1. Li2Cu(CN)3 (Cm): DFT-r2SCAN ρ 2.21 g cm⁻³, energy above the convex hull of competing phases 299 meV atom⁻¹, cohesive energy 5.05 eV per atom
2. half-Heusler ScAuSn (F-43m), non-spin-polarized: DFT-PBE ρ 8.67 g cm⁻³, cohesive energy 4.22 eV per atom
3. tetragonal spinel NiCr2O4: r2SCAN+U ρ 5.21 g cm⁻³, energy above the convex hull of competing phases 23 meV atom⁻¹ [lab value: NiCr2O4 (spinel, Fd-3m): density 5.27 g/cm³]
4. Al2UO6 (P-31m): r2SCAN+U ρ 6.87 g cm⁻³, energy above the convex hull of competing phases 14 meV atom⁻¹
5. CaZn(CN)4 (P4/nbm): DFT-r2SCAN ρ 2.21 g cm⁻³, energy above the convex hull of competing phases 388 meV atom⁻¹, cohesive energy 5.40 eV per atom
6. Ni2SiO4 (Fd-3m): DFT-r2SCAN ρ 5.35 g cm⁻³, energy above the convex hull of competing phases 4 meV atom⁻¹, cohesive energy 5.58 eV per atom [lab value: density 5.346 g/cm³ (spinel, from X-ray cell)]
7. CaLaTiMoO6 (Pc): DFT-r2SCAN ρ 5.71 g cm⁻³, energy above the convex hull of competing phases 32 meV atom⁻¹, cohesive energy 6.47 eV per atom
8. BeHBr (P21/c): r2SCAN+rVV10 ρ 2.84 g cm⁻³, cohesive energy 3.18 eV per atom
9. Ba5Nb4S15 (P63/mmc): HSEsol ρ 4.53 g cm⁻³, energy above the convex hull of competing phases 24 meV atom⁻¹
10. Pt3O4 (Pm-3n): DFT-r2SCAN ρ 12.32 g cm⁻³, energy above the convex hull of competing phases -40 meV atom⁻¹, cohesive energy 4.63 eV per atom, D(EF) 0.61 per eV per atom [lab value: Pt3O4 (cubic): density 12.3 g/cm³]
11. vacancy-ordered double perovskite Cs2WCl6: r2SCAN+U+rVV10 ρ 4.14 g cm⁻³, energy above the convex hull of competing phases -76 meV atom⁻¹
12. ZrCo2B2 (I4/mmm): DFT-r2SCAN ρ 7.50 g cm⁻³, cohesive energy 6.12 eV per atom, D(EF) 0.338 per eV per atom